gas-phase dissociative ionization e⁻ + SiMe3(OMe) → SiMe3 + OCH3⁺ (rearranged) + 2 e⁻
functional: r2SCAN-D4//ωB97X-D3(BJ)
remark: not checked against measurements
thermochemical threshold energy at 0 K: 12.14 eV

SiClI$_2$(ads) → SiClI(ads) + I(ads) on tetragonal MoSi$_2$(110) (Mo/Si termination)
functional: harmonic transition-state theory on optB88-vdW//rev-vdW-DF2
remark: the same calculation in rev-vdW-DF2 missed its lab check on barriers; further bonds break past the saddle
log10 of the forward rate constant in s⁻¹ (200 °C): 11.3
log10 of the forward rate constant in s⁻¹ (300 °C): 11.5
log10 of the forward rate constant in s⁻¹ (400 °C): 11.6
log10 of the backward rate constant in s⁻¹ (300 °C, per site at unit coverages): 12.7

anatase TiO$_2$:Be,H (1 Be replacing Ti, 2 interstitial H, 16-formula-unit cell), lowest-energy configuration found, zero stress, space group P1, axes of the ideal anatase cell with a ≤ b
functional: GGA-PBEsol
remark: not checked against measurements; includes local shifts around the defects
mean polar displacement of Ti along a: 0.003 Å
mean polar displacement of Ti along b: 0.013 Å
mean polar displacement of Ti along c: 0.006 Å
ionic polarization from formal charges: 7.1 μC/cm²

Ru(0001) whose terrace holds 4.0 F atoms per nm², etch step *RuO2F + *F → RuO2F2(g) (the Ru is an adatom, and takes F from the terrace), in-plane supercell area: 1.01 nm2
functional: rev-vdW-DF2//r2SCAN+rVV10
remark: not checked against measurements; a higher saddle may lie on the way; the path was followed in a higher electronic state
overall barrier (largest rise from any state to a later one, desorption included): 4.98 eV

bare anatase TiO2(001), etch step CHF3(g) → CF2 (near the surface, with no covalent bond to it) + F (on 1 Ti) + H (on 1 O) (CHF3 breaking its C-F bond), 1.28 nm² cell
functional: r2SCAN+rVV10
zero-point correction to the adsorption energy before reaction: 0.04 eV
zero-point correction to the reaction energy (from the separated reactants to the product): -0.10 eV

[Fe(C$_6$H$_5$N$_3$)(H$_2$O)$_5$]3+ in water, octahedral, sextet, ligand bound by 1 ring N, protonated at ring N; ligand, in any protonation state: benzotriazole
functional: ωB97M-V/SMD//B3LYP-D4 with no outer waters
HOMO energy: -9.543 eV
LUMO energy (may be a diffuse state): -2.747 eV
dipole moment (about the center of mass): 20.29 D

splitting of a free RuCl2(CO)4 molecule into neutral RuCl(CO)4 and Cl fragments
functional: B2GP-PLYP-D3(BJ)//ωB97X-D3(BJ)
remark: not checked against measurements
bond dissociation energy at 0 K: 3.06 eV

amorphous InGaZnO$_4$ quenched at 270 K/ps, O atom (bonded to 3 Ga; 2.60 Å from the defect) at interstitial H (charge -1; as a hydroxyl; nearest metals Ga at 2.5 Å, Ga at 2.6 Å, Zn at 2.6 Å, Ga at 2.8 Å and Zn at 2.9 Å)
functional: HSE06 on r2SCAN geometries
remark: such values missed their lab check; a learned potential made the glass; it may ionize in a larger cell; metals trap two of the electrons, and in HSE06 such forms are almost never as stable as charge +1
quadrupole coupling C_Q of ¹⁷O: 4.94 MHz

gaseous TiCp(NMe2), name: (cyclopentadienyl)(dimethylamido)titanium
functional: B2GP-PLYP-D3(BJ)//ωB97X-D3(BJ)
remark: not checked against measurements; a ground state's spin is unsure; more diffuse functions might bind the anion more
adiabatic electron affinity: 0.09 eV
anion vertical detachment energy: 0.14 eV

amorphous HfO$_2$ with 6.7×10¹⁴ OH/cm², reaction O-H* + HfCp(NMe2)3 → O-Hf(C5H5)(NMe2)2* + HNMe2 (HfCp(NMe2)3 = (cyclopentadienyl)tris(dimethylamido)hafnium) at a full inhibitor layer of aniline (bound by aniline + OH* → C6H6N* + H2O; 4.2 per nm²), 1.19 nm² periodic slab model
functional: r2SCAN+rVV10
remark: not checked against measurements; a surface atom is drawn up, over an unknown barrier; one patch of a glass that a learned potential made
reaction energy (from the separated reactants to the separated products): 0.97 eV

TiN(111) capped by 1 ML O in the next-layer N positions, with one in three O bearing H, reaction O-[C5H13O2Si]* + HfCl4 → O-HfCl3* + [C5H13O2Si]Cl at a full inhibitor layer of trimethoxy(propyl)silane (bound by Si(nPr)(OMe)3 + H* → SiC5H13O2* + CH4O; 1.8 per nm²), in-plane cell area 1.62 nm², pressure of the gas 10 Pa
functional: transition-state theory on optB88-vdW//r2SCAN+rVV10
remark: not checked against measurements; from a constrained structure, not a true saddle; with estimated vibrations
log10 of the rate constant of the reaction from the adsorbed state in s⁻¹ (250 °C): -28.1

polar orthorhombic (Pca21) ZrO2 with Sr on 6.25% of the cation sites and compensating vacancies on 3.12% of the O sites, (001) film at +2% biaxial strain, one quasi-random Zr30Sr2O62 cell, single domain, axis 1 the long one and 3 along the polarization as counted from fluorite
functional: r2SCAN+rVV10
remark: not checked against measurements
piezoelectric constant d33,f of a clamped film (along its normal): -6.81 pm/V

the gas-phase dissociative ionization e⁻ + Y(OH) → Y⁺ + OH + 2 e⁻
functional: ωB97M-V//ωB97X-D3(BJ)
remark: not checked against measurements; a ground state's spin is unsure; spin-contaminated
thermochemical threshold energy at 0 K: 11.75 eV

tetragonal (P42/nmc) HfO$_2$ co-doped with 6.25 at.% Al and 6.25 at.% Nb (cation basis), unstressed, disorder represented by a single Hf$_{28}$Al$_2$Nb$_2$O$_{64}$ quasirandom cell
functional: r²SCAN
remark: not checked against measurements; the tetragonal cell is distorted, and is tetragonal only on average
shortest edge of the pseudocubic cell: 5.042 Å
middle edge of the pseudocubic cell: 5.081 Å
longest edge of the pseudocubic cell: 5.248 Å

non-crystalline SiCN hydrogenated to 21 at.% H (cell formula Si$_{46}$N$_{32}$C$_{26}$H$_{28}$), reaction Si-N + H2O → Si-OH + H-N of one molecule with one Si-N bond, lowest of all such bonds tested
functional: rev-vdW-DF2 on r2SCAN+rVV10 geometries
remark: the same calculation in r2SCAN+rVV10 missed its lab check on reaction energies; the glass is a bond-switching model; this glass's gap and easiest reactions may be those of defects
reaction energy (from the free gas and the empty glass, negative if favourable): -1.59 eV

MnP-type palladium monosilicide, (011)-oriented single crystal, current in the (011) plane at 90° to [100], completely diffuse boundary scattering at the surfaces
functional: r2SCAN + a Boltzmann size-effect model
remark: not checked against measurements; its bulk resistivity comes from a calculation that missed its lab check
thin-film resistivity at 295 K (5 nm thick): 35.5 μΩ cm
thin-film resistivity at 295 K (10 nm thick): 25.8 μΩ cm
thin-film resistivity at 295 K (20 nm thick): 21.0 μΩ cm